r²SCAN+rVV10 run on MoPt5 in Cmmm finished: average volume per atom = 15.1 Å3/atom